DFT results

compound & system & theory & remark & result \\
\hline
CH$_{3}$C(ads) → CH$_{2}$C(ads) + H(ads) on Si-terminated IrSi(011) (axes b < a < c) & - & RPBE//rev-vdW-DF2 & - & activation energy from the adsorbed reactant 0.99 eV \\
reaction Ta((CH3)3CN)(N(CH3)2)(NH3)* → Ta((CH3)3CN)(NH3)* + N(CH3)2* on N-terminated ε-TaN(10-11) & - & optB88-vdW//rev-vdW-DF2 & the same calculation in rev-vdW-DF2 missed its lab check & activation energy from the adsorbed reactant 0.85 eV \\
reaction Ru(hfac)(CO)2* → Ru(hfac)(CO)* + CO* on Ru(0001) & hfac: hexafluoroacetylacetonate & r2SCAN+rVV10//rev-vdW-DF2 & the same calculation in rev-vdW-DF2 missed its lab check & activation energy from the adsorbed reactant 0.53 eV \\
the reaction CH3NHCHCH* → CH3NCHCH* + H* on Co/Si-terminated CoSi(100) & - & rev-vdW-DF2 & this method missed its lab check & activation energy from the adsorbed reactant 0.78 eV \\
Ir(CH$_{2}$CHCH$_{2}$)$_{2}$(a) → Ir(CH$_{2}$CHCH$_{2}$)(a) + CH$_{2}$CHCH$_{2}$(a) on the iridium (211) surface & - & RPBE//rev-vdW-DF2 & - & activation energy from the adsorbed reactant 0.27 eV \\
the reaction NH2N* → NH2* + N* on Mo/N-terminated β-Mo2N(001) & - & rev-vdW-DF2 & this method missed its lab check & activation energy from the adsorbed reactant 0.22 eV \\
the reaction C6H6* → cyclo[CCHCHCHCHCH]* + H* on Mo(110) & - & RPBE//rev-vdW-DF2 & - & activation energy from the adsorbed reactant 0.91 eV; E$_{TS}$ − E(gas-phase reactant) -0.03 eV \\
bond scission of adsorbed CH$_{2}$CHC(O)CHCHCHCH that gives CH$_{2}$CHC(O)CHCHCHC* and H* on nickel (111) & - & r2SCAN+rVV10//rev-vdW-DF2 & the same calculation in rev-vdW-DF2 missed its lab check; close to its periodic image, so may depend on the cell's size & activation energy from the adsorbed reactant 0.55 eV \\
CH$_{2}$OH* → CH$_{2}$* + OH* on Si-terminated CoSi$_{2}$(111) & - & rev-vdW-DF2 & this method missed its lab check & activation energy from the adsorbed reactant 0.31 eV \\
H–O bond scission of OH* to H* + O* over Pt(111) & - & r2SCAN+rVV10//rev-vdW-DF2 & the same calculation in rev-vdW-DF2 missed its lab check & activation energy from the adsorbed reactant 1.06 eV \\
the reaction Al(CH3CH(CH2)CH3)Cl* → Al(CH3CH(CH2)CH3)* + Cl* on Al-terminated RuAl(100) & - & r2SCAN+rVV10//rev-vdW-DF2 & the same calculation in rev-vdW-DF2 missed its lab check & activation energy from the adsorbed reactant 0.68 eV \\
the reaction cyclo[CH(SiI3)CHCHCHCH]* → cyclo[CH(SiI2)CHCHCHCH]* + I* on Si-terminated NbSi2(10-12) & - & rev-vdW-DF2 & this method missed its lab check; the surface itself rearranges; the barrier may be too low, as DFT didn't follow the whole path & activation energy from the adsorbed reactant 0.56 eV; E$_{TS}$ − E(gas-phase reactant) -1.03 eV \\
the reaction AlCl2I* → AlClI* + Cl* on Al/Ir-terminated IrAl(110) & - & r2SCAN+rVV10//rev-vdW-DF2 & the same calculation in rev-vdW-DF2 missed its lab check; the saddle has no imaginary mode on a rigid slab; the saddle is mainly another motion than the bond's breaking & activation energy from the adsorbed reactant 0.42 eV; E$_{TS}$ − E(gas-phase reactant) -2.61 eV \\
I transfer to the surface, SiIOC(CH$_{3}$)(CHC(CH$_{3}$)(O))* → SiOC(CH$_{3}$)(CHC(CH$_{3}$)(O))* + I*, on Ni/Si-terminated NiSi(111) & - & RPBE//rev-vdW-DF2 & - & activation energy from the adsorbed reactant 0.51 eV \\
cleavage of hydrogen from surface-bound CH$_{3}$CH, with CH$_{3}$C and H both staying adsorbed, on tetragonal WSi$_{2}$(112) terminated by silicon & - & r2SCAN+rVV10//rev-vdW-DF2 & the same calculation in rev-vdW-DF2 missed its lab check; the surface itself rearranges & activation energy from the adsorbed reactant 0.86 eV \\
reaction AlH(acac)* → Al(acac)* + H* on Rh(111) & acac: acetylacetonate & r2SCAN+rVV10//rev-vdW-DF2 & the same calculation in rev-vdW-DF2 missed its lab check; the slab's lower magnetic state isn't used & activation energy from the adsorbed reactant 0.10 eV \\
Al(Me-amd)(CH$_{3}$)$_{2}$* → Al(Me-amd)(CH$_{3}$)* + CH$_{3}$* on the Al/Sc-terminated Al$_{3}$Sc(111) surface & Me-amd: N,N'-dimethylacetamidinate & r2SCAN+rVV10//rev-vdW-DF2 & the same calculation in rev-vdW-DF2 missed its lab check & activation energy from the adsorbed reactant 0.57 eV; E$_{TS}$ − E(gas-phase reactant) -0.81 eV \\
SiH$_{2}$Cl(ads) → SiH$_{2}$(ads) + Cl(ads) on Si-terminated NiSi$_{2}$(111) & - & r2SCAN+rVV10//rev-vdW-DF2 & the same calculation in rev-vdW-DF2 missed its lab check & activation energy from the adsorbed reactant 0.75 eV \\
H atom transfer from adsorbed CF$_{3}$CHCHC(CF$_{3}$)O to the Al-terminated θ-CuAl$_{2}$(001) surface, leaving CF$_{3}$CCHC(CF$_{3}$)O* & - & RPBE//rev-vdW-DF2 & - & activation energy from the adsorbed reactant 1.47 eV; E$_{TS}$ − E(gas-phase reactant) -0.34 eV \\
C$_{2}$H$_{2}$(ads) → CHC(ads) + H(ads) on Al-terminated Al$_{3}$Ta(110) & - & r2SCAN+rVV10//rev-vdW-DF2 & the same calculation in rev-vdW-DF2 missed its lab check & activation energy from the adsorbed reactant 1.29 eV; E$_{TS}$ − E(gas-phase reactant) -0.59 eV \\
TiNBr$_{3}$* → TiBr$_{3}$* + N* on TiN(100) (N/Ti-terminated) & - & rev-vdW-DF2 & this method missed its lab check; the saddle has no imaginary mode on a rigid slab & activation energy from the adsorbed reactant 2.47 eV \\
surface reaction TiCl$_{2}$(ads) → TiCl(ads) + Cl(ads) on C49-TiSi$_{2}$(021) with Si termination (lattice parameters a < c < b) & - & optB88-vdW//rev-vdW-DF2 & the same calculation in rev-vdW-DF2 missed its lab check & activation energy from the adsorbed reactant 0.27 eV \\
bond scission of adsorbed CCHCHCHC that gives CCHCHCC* and H* on copper (111) & - & rev-vdW-DF2 & this method missed its lab check; a much lower path may exist & activation energy from the adsorbed reactant 1.77 eV \\
SiI$_{2}$OH* → SiI$_{2}$* + OH* on Si-terminated Mo$_{3}$Si(110) & - & rev-vdW-DF2 & this method missed its lab check & activation energy from the adsorbed reactant 1.02 eV \\